formula; space group; method; result
CaZnSi3O8; P-1; DFT (r2SCAN); heat of formation -2.9 eV per atom
Ti3Al5; I4/mmm; DFT (r2SCAN); "absorptive part of the interband relative permittivity at 3 eV 14; absorptive part of the interband relative permittivity at 5 eV 15"
Ac2FeCrO6; P4/mmm; r2SCAN+U; cell volume per atom 12 A^3/atom
Mn2Pt4Cu3; C2/m; DFT (r2SCAN); "elastic tensor component C11 286 GPa; elastic tensor component C12 158 GPa; elastic tensor component C13 126 GPa; elastic tensor component C22 251 GPa; elastic tensor component C23 161 GPa; elastic tensor component C33 274 GPa"